Computed values

Ge₂Hf₂Ru [P4/mbm]; r2SCAN+SOC; volume per atom: 17.0 Å^3/atom
BiPd₆Ta [P4/mmm]; rMS-RPBEl; volume per atom: 16.2 Å^3/atom
Mg2YAsO6 [R3], R3 order with 46% unlike pairs; PBEsol; volume per atom: 10.5 Å^3/atom
In₆PSb₅ [Pmm2]; PET-OMAD-S (machine-learned potential); volume per atom: 32.9 Å^3/atom
ordered GaAs₀.₃₇₅Sb₀.₆₂₅ [R3m]; r2SCAN; volume per atom: 26.6 Å^3/atom
ClCr₂IS₂ [Pmm2]; r2SCAN+rVV10; volume per atom: 22.8 Å^3/atom
Al₄Ni₂Ru [R3m]; MACE-MPA-0 (machine-learned potential); volume per atom: 13.8 Å^3/atom
RuRh8 [I4/mmm], +2% biaxial strain in the (001) plane; PET-OMAD-S (machine-learned potential); volume per atom: 13.8 Å^3/atom
Cu₆GeNi [P6̄m2]; SevenNet-l3i5 (machine-learned potential); volume per atom: 12.0 Å^3/atom
F₇KMn₂ [Cmmm]; r2SCAN (remark: doubtful); volume per atom: 13.7 Å^3/atom
Cd₂HgMg₂Te₅ [Cm], ε_biax = +2% in the (001) plane; PET-MAD-S 1.6 (machine-learned potential); volume per atom: 35.2 Å^3/atom
GaLaN₂ [P3₁21]; MACE-MPA-0 (machine-learned potential); volume per atom: 15.5 Å^3/atom